First-principles data

[r2SCAN on HSE06 geometries] wurtzite AlN (P63mc), Na on Al's site, charge -1, spin 1/2, about Cs symmetry, nucleus: N with 4 Al at 1.88 to 1.90 Å, 2.83 Å from the atom with the most spin, mean of 2 alike: quadrupole coupling eQVzz/h of ¹⁴N = -0.08 MHz, net spin on the atom (in its Voronoi cell) = 0.050 electrons
[r2SCAN on HSE06 geometries] wurtzite GaN (P6_3mc), defect pair of a Mn-for-Ga substitution and a Cd-for-Ga substitution (MnGa–CdGa), charge -1, spin 2, about Cs symmetry, nucleus: N with 1 Mn at 1.87 Å, 2 Ga at 1.90 Å and 1 Cd at 2.22 Å, 1.87 Å from the atom with the most spin (remark: the sign means little, as η is near 1): quadrupole coupling eQVzz/h of ¹⁴N = 1.15 MHz
[r2SCAN on HSE06 geometries] zinc-blende BN, Ni-for-B substitution (NiB), charge -1, spin 1, about Cs symmetry, nucleus: N with 3 B at 1.50 to 1.51 Å and 1 Ni at 1.82 Å, 1.82 Å from the atom with the most spin, mean of 2 alike: quadrupole coupling eQVzz/h of ¹⁴N = -1.44 MHz, net spin on the atom (in its Voronoi cell) = 0.122 electrons
[r2SCAN on HSE06 geometries] beta-Si3N4, defect pair of an Al-for-Si substitution and an Al-for-Si substitution (AlSi–AlSi), charge -1, spin 1/2, about Cs symmetry, nucleus: N with 3 Si at 1.74 to 1.75 Å, 2.84 Å from the atom with the most spin, mean of 2 alike: quadrupole coupling eQVzz/h of ¹⁴N = -1.50 MHz, net spin on the atom (in its Voronoi cell) = 0.088 electrons
[r2SCAN on HSE06 geometries] HfZrO4 (Pc), defect pair of a N-for-O substitution and a Ga-for-Hf substitution (NO–GaHf), polar orthorhombic phase, Hf and Zr in alternate (001) planes, charge +3, spin 1/2, on the O site with 1 Hf and 2 Zr at a mean 2.11 Å, about C1 symmetry, nucleus: N with 2 O at 1.30 to 1.35 Å and 1 Ga at 1.93 Å, part of the defect and with the most spin: quadrupole coupling eQVzz/h of ¹⁴N = 4.66 MHz, net spin on the atom (in its Voronoi cell) = 0.520 electrons
[r2SCAN on HSE06 geometries] bixbyite Y2O3, defect pair of a vacancy on the Y sublattice and a N-for-O substitution (VY–NO), charge 0, spin 1, on the Y site with 6 O at a mean 2.28 Å, about C1 symmetry, nucleus: N with 1 O at 1.26 Å and 2 Y at 2.70 to 2.75 Å, part of the defect and with the most spin: quadrupole coupling eQVzz/h of ¹⁴N = 2.24 MHz, net spin on the atom (in its Voronoi cell) = 1.324 electrons
[r2SCAN on HSE06 geometries] monoclinic ZrO2 (P21/c), Hf on Zr's site next to N on O's site, charge 0, spin 1/2, on the O site with 3 Zr at a mean 2.09 Å, about C1 symmetry, nucleus: N with 1 Hf at 2.11 Å and 2 Zr at 2.12 to 2.20 Å, part of the defect and with the most spin (remark: this charge is never the stable one): quadrupole coupling eQVzz/h of ¹⁴N = 6.47 MHz, net spin on the atom (in its Voronoi cell) = 0.829 electrons
[r2SCAN on HSE06 geometries] α-Al2O3, defect pair of a N-for-O substitution and a F-for-O substitution (NO–FO), charge -1, spin 1/2, about C1 symmetry, nucleus: N with 4 Al at 1.83 to 1.90 Å, part of the defect, 3.24 Å from the atom with the most spin (remark: this charge is never the stable one): quadrupole coupling eQVzz/h of ¹⁴N = -0.62 MHz, net spin on the atom (in its Voronoi cell) = 0.022 electrons